At the HISS level, CaY3Ni8 (Cm) shows an electronic density of states near the Fermi level (within about 0.4 eV) of 0.437 states/eV per atom.
At the r2SCAN+SOC level, LiIrPb2O6 (R3) shows an electronic density of states near the Fermi level (within about 0.4 eV) of 0.338 states/eV per atom.
At the r²SCAN level, a Cd dopant on a Mg site in SrMgAl4 (P-3m1) (1 in every 9 substituted) (remark: doubtful) shows an electronic density of states near the Fermi level (within about 0.4 eV) of 0.468 states/eV per atom.
At the r²SCAN level, an As dopant on a C site (site 1 of 3) in Si4C3Ge (Pmn2_1) (1 in every 12 substituted) shows an electronic density of states near the Fermi level (within about 0.4 eV) of 0.127 states/eV per atom.
According to PBEsol, Ag substituting for Zn in Y2CuZnAs2O2 (P-4m2) (1 in 4) has an electronic density of states near the Fermi level (within about 0.4 eV) of 0.246 states/eV per atom.
According to PBEsol, a sheet of Hf2ZrTiTe8 has an electronic density of states near the Fermi level (within about 0.4 eV) of 0.366 states/eV per atom.
At the HSE06 level, Mo substituting for Fe in MnFe (P-6m2) (1 in 18) shows an electronic density of states near the Fermi level (within about 0.4 eV) of 0.788 states/eV per atom.
According to vdW-DF3-opt2, a Co dopant on a Ru site in ScRuAl5 (P4/mmm) (1 in every 4 substituted) has an electronic density of states near the Fermi level (within about 0.4 eV) of 0.365 states/eV per atom.
According to BEEF-vdW, a neutral Ni-on-Ti antisite in TiNiSi4 (C2/m) (36-atom cell) has an electronic density of states near the Fermi level (within about 0.4 eV) of 0.377 states/eV per atom.
At the BEEF-vdW level, In3Te4 (R-3m) shows an electronic density of states near the Fermi level (within about 0.4 eV) of 0.263 states/eV per atom.
According to r²SCAN, HfTiMo2N2 (Pm) has an electronic density of states near the Fermi level (within about 0.4 eV) of 0.436 states/eV per atom.
According to r²SCAN, a neutral missing Cu atom in Sr3Rh7Cu2 (C2/m) (36-site supercell) has an electronic density of states near the Fermi level (within about 0.4 eV) of 1.067 states/eV per atom.